At the HSE06 on r²SCAN geometries level, an O atom (bonded to 1 In, 1 Ga and 1 Zn; to 2 In, 1 Ga and 1 Zn without the defect; 2.32 Å from the defect) at interstitial H (charge -1; as a hydroxyl; nearest metals Zn at 2.5 Å, In at 2.5 Å, In at 2.7 Å, Zn at 2.7 Å and Zn at 2.8 Å) in InGaZnO4 (amorphous, quench rate = 270 K/ps) (remark: such values missed their lab check; a learned potential made the glass; the structure isn't a minimum in HSE06; it may ionize in a larger cell; metals trap two of the electrons, and in HSE06 such forms are almost never as stable as charge +1; includes a lasting rearrangement of the glass) shows a ¹⁷O quadrupole coupling C_Q (eQV_zz/h) of 3.93 MHz.